| crystal | case | method | remark | result |
|---|---|---|---|---|
| C at the coincidence interface of Ir(111) with β-Si3N4(0001) | one solute atom per 1.60 nm², matched at 25:3 surface cells, rotated by 30°, Si3N4 strained by 3.2% and 3.2% | r2SCAN meta-GGA | not checked against measurements; an idealized interface, with no sites tried inside the Si3N4 | minimum segregation energy over all sites, relative to an interstitial site in bulk Ir (negative if bound) -2.72 eV |
| B at the Σ7 (321)[-111] symmetric tilt grain boundary in fcc Ir | one solute atom per 0.83 nm² | RPBE | the same calculation in r2SCAN missed its lab check | minimum segregation energy over all sites, relative to an interstitial site in bulk Ir (negative if bound) -1.49 eV |
| N at the coincidence interface of Ir(111) with Si-terminated 3C-SiC(111) | substituting for Ir 0.4 Å from the interface plane, one solute atom per 0.77 nm², matched at 4:3 surface cells, rotated by 30°, SiC strained by 1.9% and 1.9% | r2SCAN meta-GGA | not checked against measurements; an idealized interface, with no sites tried inside the SiC; the solute relaxes over 1 Å off that site | solute binding energy relative to an interstitial site in bulk Ir, negative if bound -0.88 eV |
| H at the Ir(111)/α-quartz SiO2(0001) coincidence interface with O-terminated SiO2 | solute coverage 1 atom per 0.83 nm², 13:4 coincidence cell, 13.9° rotation, SiO2 strained -0.4% and -0.4% | RPBE | not checked against measurements; an idealized interface, with no sites tried inside the SiO2; the partner has distorted | minimum segregation energy over all sites, relative to an interstitial site in bulk Ir (negative if bound) -2.08 eV |
| H at the Ir/TaN coincidence phase boundary, (111) plane of Ir against the N-terminated (0001) plane of WC-type TaN | solute coverage 1 atom per 1.02 nm², 16:13 coincidence cell, 13.9° rotation, TaN strained 2.7% and 2.7% | RPBE | not checked against measurements; an idealized interface, with no sites tried inside the TaN | minimum segregation energy over all sites, relative to an interstitial site in bulk Ir (negative if bound) -1.08 eV |
| B at the coincidence interface of Ir(111) with Al-terminated α-Al2O3(0001) | one solute atom per 0.77 nm², matched at 3:1 surface cells, rotated by 30°, Al2O3 strained by -1.1% and -1.1% | RPBE | not checked against measurements; an idealized interface, with no sites tried inside the Al2O3; the cell's two interfaces act on each other across the thin layer | minimum segregation energy over all sites, relative to an interstitial site in bulk Ir (negative if bound) -1.43 eV |
| interfacial B in the Ir(111)/N-TiN(111) coincidence interface (N-terminated TiN) | solute coverage 1 atom per 1.02 nm², 16:13 coincidence cell, 13.9° rotation, TiN strained 0.8% and 0.8% | r2SCAN meta-GGA | not checked against measurements; an idealized interface, with no sites tried inside the TiN | minimum segregation energy over all sites, relative to an interstitial site in bulk Ir (negative if bound) -1.68 eV |
| H at the coincidence interface of Ir(111) with bcc Ta(110) | one solute atom per 0.77 nm², matched at 6:5 surface cells, rotated by 19.5°, Ta strained by 0.8% and -1.3% | r2SCAN meta-GGA | not checked against measurements; an idealized interface, with no sites tried inside the Ta | minimum segregation energy over all sites, relative to an interstitial site in bulk Ir (negative if bound) -1.36 eV |
| C segregated to the coincidence interface between Ir(111) and Ti(0001) | 1 solute per 1.02 nm², 16:13 surface unit cell match, twist angle 13.9°, Ti strain 2.7% and 2.7% | r2SCAN meta-GGA | not checked against measurements; an idealized interface, with no sites tried inside the Ti; the interface's composition is only metastable; a lower structure may exist | minimum segregation energy over all sites, relative to an interstitial site in bulk Ir (negative if bound) -2.42 eV |
| Ir(111)/double-layer graphene coincidence interface containing N | most stable interstitial site, one solute atom per 0.83 nm², matched at 13:16 surface cells, rotated by 13.9°, graphene strained by -0.5% and -0.5% | r²SCAN+rVV10 | not checked against measurements; an idealized interface, with no sites tried inside the graphene | solute binding energy relative to an interstitial site in bulk Ir, negative if bound -3.04 eV |